Calculated properties

We ran DFT-r2SCAN on the (001) orthorhombic barium iridium arsenide BaIrAs<sub>2</sub> surface (Cmcm) (11.3 Å film) and found that its work function φ is 3.30 eV.
We ran DFT-HSE06 on the (110) surface of Cr2Rh3Zn (P4/mmm) (6.3 Å film) (remark: doubtful) and found that its work function φ is 4.41 eV.
We ran HSE12s on a sheet of Sn3CuO4 (Amm2) (1 layer) (remark: doubtful) and found that its work function φ is 4.79 eV.
We ran r2SCAN+D3(BJ)+SOC on the (111) surface of Ti6CSb2 (Fm-3m) (19.1 Å film) and found that its work function φ is 4.01 eV.
We ran vdW-DF2 on the (100) surface of YNbSi (I4/mmm) (5.9 Å film) and found that its work function φ is 3.32 eV.
We ran r2SCAN+rVV10 on the (110) surface of tetragonal RhCo intermetallic (I4<sub>1</sub>/amd) (7.7 Å film) and found that its work function φ is 4.65 eV.
We ran BEEF-vdW on a (110) film of Mg3Ir2Ag (about 11 Å thick (on the ordered crystal's own axes), with Au for the outermost Ag) and found that its work function φ is 4.51 eV.
When the (010) surface of La3Co2Ga3 (C2/m) (4.4 Å film) is calculated with DFT-PBEsol, the work function φ is 2.79 eV.
When the (100) surface of tetragonal YRh<sub>2</sub>Sn intermetallic (I4/mmm) (6.7 Å film) is calculated with DFT-PBEsol, the work function φ is 3.74 eV.
We ran DFT-PBEsol on the (11-20) surface of trigonal Ba<sub>2</sub>In<sub>6</sub>Sn intermetallic (P-3m1) (13.5 Å film) and found that its work function φ is 3.75 eV.
When a neutral missing Se atom in a sheet of Ta<sub>2</sub>MoS<sub>5</sub>Se (36-atom cell) is calculated with DFT-r2SCAN (remark: doubtful), the work function φ is 5.71 eV.
When the (110) surface of ZrAuZn2 (F-43m) (4.5 Å film) is calculated with DFT-PBEsol, the work function φ is 4.37 eV.
When the (001) surface of orthorhombic V<sub>11</sub>Ru intermetallic (Immm) (6.2 Å film) is calculated with DFT-r2SCAN, the work function φ is 4.88 eV.
When the (10-10) surface of La3Rh2AgIn3 (P-62m) (19.6 Å film) is calculated with DFT-HSE06, the work function φ is 2.64 eV.
When the (001) surface of orthorhombic Nb<sub>6</sub>Mo<sub>5</sub>Pt intermetallic (Immm) (20.3 Å film) is calculated with HSE12, the work function φ is 4.64 eV.
When the (110) half-Heusler MnRhSb surface (4.2 Å film) is calculated with DFT-PBEsol, the work function φ is 4.45 eV.